First-principles data

[PBEsol] Cd7HgSe6Te2 (Amm2), neutral Se vacancy (site 4 of 4), 32-atom cell, from the pure elements: formation energy = 2.68 eV
[PBEsol] yttrium orthoaluminate (Imma), neutral yttrium vacancy defect, vs. pure elements, 40 atoms/cell: formation energy = 12.86 eV
[rev-vdW-DF2] WMoS2Te2 (P3m1), neutral molybdenum vacancy defect, vs. pure elements, 24 atoms/cell: formation energy = 3.44 eV
[PBEsol] NbS2, neutral S vacancy in a sheet, 36-atom cell, Nb-rich: formation energy = 0.18 eV
[PW91] Ta2WMoP4 (Amm2), neutral tantalum vacancy defect (site 1 of 2), vs. pure elements, 24 atoms/cell (remark: doubtful: it includes the strain energy of another functional's geometry): formation energy = 3.09 eV
[PBE+D3] ordered Ge0.5Si2.5N4 (I-4), neutral nitrogen vacancy defect (next to 3 Si), vs. pure elements, 28 atoms/cell (remark: doubtful: it includes the strain energy of another functional's geometry): formation energy = 5.27 eV
[rev-vdW-DF2] Hf2SSeTe2 (P3m1), neutral sulfur vacancy defect, vs. pure elements, 24 atoms/cell: formation energy = 4.59 eV
[PET-OMat-S+D3(BJ) (machine-learned potential)] ordered MoSe1.5Te0.5 (P3m1), neutral selenium vacancy defect (site 3 of 3), vs. pure elements, 24 atoms/cell: formation energy = 3.45 eV
[LAK] HfZrO4 (P-4m2), neutral Zr interstitial, 24-atom cell, from the pure elements (remark: doubtful: it includes the strain energy of another functional's geometry): formation energy = 4.79 eV
[PBEsol] Zr2InC MAX phase (P6_3/mmc), neutral boron in an interstitial position, vs. pure elements, 32 atoms/cell: formation energy = 1.48 eV
[LDA] Sn4SSeTe2 (P2/m), neutral sulfur on the tellurium site (site 1 of 2), biaxial ε∥ = -1.5%, (001) plane in the ordered lattice's basis, cell size 32 atoms, μi at pure-element values: formation energy = -0.32 eV
[PET-OMat-S+D3(BJ) (machine-learned potential)] trigonal Te (P3121), neutral Te vacancy, 27-atom cell, from the pure elements: formation energy = 0.80 eV [experimental value: Te (P3121): vacancy formation energy 0.8 eV (single crystal, approximate, from quenched-in acceptor concentration attributed to vacancies, quenching)]